DFT results

Crystal  Case  Functional  Interatomic distance r(Hf-O) for the bond to the departing group [Å]  Imag. freq. (abs. value) [1/cm]  Internuclear distance of the nascent Hf–F bond [Å]  Angle between the incoming and leaving groups at the reaction center [degrees]
the first transition state in the aqueous cleavage of the Hf-O bond of HfF3-OHf(OH)3 (a cluster model of HfO2) by HF2⁻  3 further explicit waters, etchant at 1 mol/L, a path on which the metal first binds the new group; at this point: Hf-F forms and H transfer  B3LYP-D4/C-PCM  2.137  76  3.317  72